First-principles data

According to optB88-vdW//rev-vdW-DF2, the reaction Rh(acac)(cod)* → Rh(cyclo[CH2CH2CHCHCH2CHCHCH])(acac)* + H* on Rh(211) precovered with 1.1 acac per nm² (1.78 nm² cell, acac: acetylacetonate, cod: 1,5-cyclooctadiene) (remark: the same calculation in rev-vdW-DF2 missed its lab check on clean surfaces' barriers; the clean surface was searched harder than the layer) has a transition-state destabilization relative to the clean surface, both energies referenced to the gas (positive = less stable) of -0.02 eV.
According to optB88-vdW//rev-vdW-DF2, the reaction chd* → cyclo[CH2CHCHCHCHCH]* + H* on Ir(111) precovered with 2.5 Me-amd per nm² (1.61 nm² cell, Me-amd: N,N'-dimethylacetamidinate, chd: 1,3-cyclohexadiene) (remark: the same calculation in rev-vdW-DF2 missed its lab check on clean surfaces' barriers; the clean surface's cell may differ in width) has a transition-state destabilization relative to the clean surface, both energies referenced to the gas (positive = less stable) of 1.14 eV.